We ran our DFT code (r2SCAN) on SnSe (dopant: Na, doping density: 10^16.3/cm³, growth: 550 °C at anion share 1) and found that its log10 of the holes per cm³ is 20.12, its log10 of the compensating charge per cm³ is 14.14 and its supersaturation is -0.783 eV.

We ran r2SCAN+rVV10 on NaTlMg2Cl6 in P-31m and found that its net moment is 0.00 μB per atom.

We ran DFT-PBEsol on Cr2MnRu3Ge2 in P-4m2 and found that its energy of formation is -0.15 eV per atom.

We ran DFT-r2SCAN on Pt5SiSb2 in I4/mcm and found that its energy of formation is -0.22 eV per atom.

When LiBi2Th4Te3 in R-3m is calculated with r2SCAN+rVV10, the energy of formation is -1.03 eV per atom.

When WSe2 doped to 10^20.7 cm⁻³ with niobium and grown at 1100 °C in 10^0 bar of hydrogen with the anion chemical potential a fraction 0.55 of the way from the anion-poor to the anion-rich limit is calculated with VASP (PBEsol with hybrid band edges), the log10 of the holes per cm³ is 20.66, the log10 of the solubility per cm³ is 20.93 and the supersaturation is -0.130 eV.

When MoTe2 in P2_1/m is calculated with r2SCAN+rVV10, the net moment is 0.00 μB per atom.

When the (100) surface plane of Ba2IrPtGa2 in P2_1 is calculated with r2SCAN+rVV10, the work function is 3.16 eV.

When CsTlF2 in P2_1/m is calculated with DFT-HSE06, the calculated band gap is 4.70 eV.

When Zn4SiTe6 in C222 is calculated with DFT-HSE06, the calculated least direct gap is 1.99 eV.

When Cs2Pt3CdTl4 in R-3m is calculated with DFT-r2SCAN, the net moment is 0.00 μB per atom.

We ran DFT-r2SCAN on SnMo6S8 in P2/m and found that its density is 5.96 g/cm³, its energy above competing phases is 247 meV/atom, its cohesive energy is 4.58 eV/atom and its states at Fermi level is 0.38 per eV per atom.

When the (112) surface plane of Ba5Si3 in I4/mcm is calculated with r2SCAN+rVV10, the work function is 2.00 eV.

When the (100) surface of VZn3 in Pm-3m is calculated with DFT-PBE, the surface energy is 1.74 J/m².

When Na2SnTeO6 in P6_322 is calculated with DFT-r2SCAN, the net moment is 0.00 μB per atom.

When CoBrCl in P222_1 is calculated with r2SCAN+rVV10, the energy of formation is -0.80 eV per atom.

When InP with a dopant density of 1 × 10¹⁶ cm⁻³ over a thickness of 0.8 µm is calculated with VASP (PBE), the breakdown voltage is 30.1 V, the log10 of the tunnelling current at breakdown is 2.06 A/cm², the electrons' drift velocity at breakdown is 0.613 10⁷ cm/s and the field at which holes ionise 10⁴ times per cm is 0.300 MV/cm.

We ran r2SCAN+rVV10 on TlBiO2(NO3)2 in Pba2 and found that its volume is 11.8 Å³ per atom.

We ran r2SCAN+rVV10 on BeGa2I4 in P2_1/c and found that its net moment is 0.00 μB per atom.

When the (101) surface plane of MgPt2 in I4/mcm is calculated with DFT-PBE, the work function is 4.39 eV.

When Nd2Os2SnC in Immm is calculated with DFT-r2SCAN (remark: 4f levels left out), the calculated band gap is 0.00 eV.

We ran DFT-r2SCAN on Cs2BiF5 in P-1 and found that its density is 5.41 g/cm³, its energy above competing phases is -3 meV/atom and its cohesive energy is 3.82 eV/atom.

When HgZrTe2 in P-3m1 is calculated with r2SCAN+rVV10, the volume is 32.3 Å³ per atom.

When the oxygen-bridged dimer H3CO–Si–O–Si(NH)–OCH3 is calculated with r2SCAN ΔSCF with a full core hole, the O 1s shift is 0.08 eV and the Si 2p shift of the right atom is 1.83 eV.